dmbd adsorbed on Ru(0001), dmbd: 2,3-dimethylbutadiene; rev-vdW-DF2; minimum bond length from adsorbed-species carbon to surface ruthenium 2.16 Å; minimum bond length from adsorbed-species hydrogen to surface ruthenium 1.92 Å; d_C–H of the adsorbed species 1.16 Å; longest C–C bond in the adsorbed species 1.51 Å